| Crystal | Space group | Case | Theory | DOS within ~0.4 eV of E<sub>F</sub> [states/eV per atom] | E<sub>strain</sub> [meV per atom] | Uniaxial tensile stress (negative in compression) [GPa] |
|---|---|---|---|---|---|---|
| Nb<sub>10</sub>SnPb | No. 12 | -2.25% uniaxial strain along [100] | PBEsol | 0.836 | 3.898 | -3.088 |